{"formula": "PbCaZr2O6", "sg": "R3m", "xc": "HSE06@PBE", "calculated VBM–CBM gap [eV]": 5.19}
{"formula": "TiBiSc2O6", "sg": "R32", "case": "external pressure of 4 GPa", "xc": "r²SCAN", "remark": "doubtful", "mean density of states in a window of roughly ±0.2 eV centred on E_F [states/eV per atom]": 0.159, "DOS spin polarization near E_F [%]": 94.24}
{"formula": "LaAsO4", "sg": "I41/amd", "case": "at 8 GPa", "xc": "LDA", "static dielectric constant": 9.9}
{"formula": "La2SSe2", "sg": "P-6m2", "case": "ε_biax = -1% in the (10-10) plane", "xc": "GW (G0W0 from PBE)", "calculated E_g^dir [eV]": 2.469}